Calculated properties

Formula; Case; Theory; Result
rearranged form of fluorinated β-Ga2O3(010), with terminal F and bridging F; recoil ejection of F from the surface, 5.731 eV F recoil perpendicular to and away from the surface, outermost site, 1 F–Ga surface bond, cell area 1.37 nm², 0 K, one run; r2SCAN molecular dynamics; "rise of the F (at 7.49 fs) 0.53 Å; rise of the F (at 17.21 fs) 1.06 Å; rise of the F (at 31 fs) 1.58 Å; rise of the F (at 48.72 fs) 2.07 Å; rise of the F (at 69.72 fs) 2.52 Å"
Si(100)-(2×1), with one H on each dimer atom, then modified (added HF: 0.8 per nm²); recoil ejection of F from the surface, kick along the outward normal to the F atom, which has 1 F-Si bond to the surface and is outermost, 1.18 nm² cell at 0 K, one trajectory after a recoil of 7.33 eV; r2SCAN molecular dynamics; "rise of the F (at 6.47 fs) 0.54 Å; rise of the F (at 13.98 fs) 1.06 Å; rise of the F (at 22.8 fs) 1.57 Å; rise of the F (at 33.3 fs) 2.06 Å; rise of the F (at 45.3 fs) 2.53 Å; rise of the F (at 60.3 fs) 3.05 Å"